First-principles data

wurtzite AlN (P63mc), P on Al's site, neutral
functional: HSE06 (partly with r²SCAN force constants) + T-matrix
remark: not checked against measurements
first (lowest) phonon-scattering resonance frequency, from phase shifts, whether sharp or broad: 4.4 THz

the reaction Hf(NH2)Cp2* → HfCp2(NH)* + H* on Hf/N-terminated HfN(100)
functional: optB88-vdW//rev-vdW-DF2
remark: the same calculation in rev-vdW-DF2 missed its lab check
forward activation barrier from the adsorbed reactant: 1.07 eV

Ti-O bond breaking by HF2⁻(aq) in TiO2 modeled as a TiF3-OTi(OH)3 cluster, 3 extra explicit H2O, [etchant] = 1 M, incoming ligand coordinates to the metal first
functional: r²SCAN-D4/SMD//B3LYP-D4
remark: this method missed its lab check; includes the metal's uptake of water; the metal may hold too few waters; forms with a further bridge, which can be much lower, were left out
free energy of intermediate 3 with respect to the isolated reactants at 25 °C (bond not yet cleaved, metal bearing a new group other than water): -98.6 kJ mol⁻¹

unsupported 6-cation-layer HfO2 (010) slab cleaved from the antipolar Pbca phase, orientation given for a 10.0 × 5.2 × 5.0 Å bulk cell, each surface carrying 5 adsorbed H2O per 50 Å²
functional: one-shot HSE06 on r²SCAN+rVV10 orbitals and geometries
remark: the same calculation in r2SCAN+rVV10 missed its lab check; the bare film is only metastable
[E(slab + n H2O) − E(bare slab) − n E(H2O)]/n: -1.191 eV

silicon (Si), In_Si-Co_i complex, charge 0, spin 1, about C3v symmetry, nucleus: Si with 4 Si at 2.36 to 2.39 Å and 1 Co at 2.73 Å, 2.73 Å from the atom with the most spin, mean of 3 alike
functional: PBEsol on HSE06 geometries
net unpaired spin inside the atomic Voronoi polyhedron: 0.001 electrons

bixbyite indium(III) oxide (#206), Al_In-W_In complex, charge +3, on the In site with 6 O at 2.13 to 2.23 Å, atom: Al with 5 O at 1.82 to 2.00 Å, part of the defect
functional: HSE06 ΔSCF on r²SCAN geometries
remark: such values missed their lab check, which had only other elements
Al 2p core-level binding energy shift relative to substitutional Al on the In site in charge state 0: 1.00 eV

aqueous cleavage of the Si-O bond of Si(OH)2-O in the ring Si(OH)2O(SiH2O) (a cluster model of strained SiO2) by OH⁻ with N(CH3)4⁺, 3 additional explicit water molecules, 1 M preassociated etchant, associative pathway
functional: ωB97M-V/SMD//B3LYP-D4
remark: this method missed its lab check
electronic energy of the reactant complex relative to the isolated reactants: -107.8 kJ mol⁻¹
electronic energy of the first transition state (Si–O bond formation with 2 hydrogen transfers) with respect to the isolated reactants: -61.5 kJ mol⁻¹
ΔE_elec of the intermediate (adduct) vs. separated reactants: -137.3 kJ mol⁻¹
electronic energy of the second transition state (Si–O bond breaking) with respect to the isolated reactants: -127.0 kJ mol⁻¹
product complex (PC) electronic energy relative to infinitely separated reactants: -191.1 kJ mol⁻¹

amorphous Nb2O5, reaction Nb-O + H2 → Nb-H + H-O of one molecule with one Nb-O bond, at one 3.99 Å bond picked for a low transition state, with the attacked Nb bonded to 6 O, and the leaving O to 2 Nb at angles of 55° and 167° to the bond
functional: transition-state theory on r²SCAN+rVV10
remark: not checked against measurements; a learned potential made the glass; other bonds change too; reducing the cations instead may be far more favourable; the attacked bond doesn't fully break; no tunnelling or back reaction
common logarithm of the preexponential factor A in s⁻¹ (T = 25 °C, zero-point contribution included): 13.6
common logarithm of the preexponential factor A in s⁻¹ (T = 400 °C, zero-point contribution included): 12.9
common logarithm of the preexponential factor A in s⁻¹ (T = 900 °C, zero-point contribution included): 12.6

amorphous mixed oxide of indium, gallium and zinc in the atomic proportions 4:1:1, O atom (bonded to 1 In, 1 Ga and 1 Zn; to 1 In, 1 Ga and 2 Zn without the defect; 3.29 Å from the defect) at an O vacancy holding one H (charge +1; as H on metal; the missing O was bonded to 3 In; nearest metals In at 2.1 Å, In at 2.3 Å, In at 2.5 Å, In at 3.1 Å and In at 3.2 Å)
functional: DFT (r2SCAN)
remark: not checked against measurements; a learned potential made the glass; without the cell's charged background, about 0.2 eV higher per unit of positive charge; with the core hole its sign may differ
initial-state ΔBE(O 1s) vs. the O mean in the defect-free film: 0.40 eV
defect-induced initial-state shift in the O 1s binding energy of the same atom: -0.29 eV

bare Pt(111), ordered monolayer of the amine C10H6F17N (R-NH2 → RNH2*, R = 1H,1H,2H,2H-perfluorodecyl), 3 molecules per nm², 1 per cell
functional: rev-vdW-DF2
remark: this kind of calculation missed its lab check
ML thickness (top atom of uncoated substrate to top atom of film, leaving out H): 11.9 Å

alpha-quartz SiO2 (P3221), S on O's site next to Sn on Si's site, charge +1, spin 1/2, about C1 symmetry, nucleus: O with 2 Si at 1.58 to 1.63 Å, 3.01 Å from the atom with the most spin
functional: r²SCAN on HSE06 geometries
¹⁷O quadrupole coupling constant: -5.05 MHz
net unpaired spin inside the atomic Voronoi polyhedron: 0.035 electrons

(0001) surface of α-Al2O3, hydroxylated with 15.3 bridging OH per nm², reaction O-TaCl4* + H2O → O-TaCl3(OH)* + HCl (co-reactant's ligand exchange; following O-H* + TaCl5 → O-TaCl4* + HCl; the grafted Ta is bonded to one O and two OH of the surface), 1.37 nm² supercell
functional: transition-state theory on r²SCAN+rVV10
remark: this method missed its lab check on barriers; a higher saddle may lie on the way; a lower path may exist
log10 of the reaction rate per free site (s⁻¹) from the gas phase at 1 Torr and 100 °C: -1.0
log10 of the reaction rate per free site (s⁻¹) from the gas phase at 1 Torr and 200 °C: -0.4
log10 of the reaction rate per free site (s⁻¹) from the gas phase at 1 Torr and 300 °C: -0.1
log10 of the reaction rate per free site (s⁻¹) from the gas phase at 1 Torr and 400 °C: 0.2
log10 of the rate constant (s⁻¹) for reaction from the adsorbed state at 100 °C: -0.3
log10 of the rate constant (s⁻¹) for reaction from the adsorbed state at 200 °C: 2.3